With LDA+U, we obtain for rock-salt SmTe (space group Fm-3m) (4f electrons in the valence) a μ_spin(Sm) of 5.87 μ_B.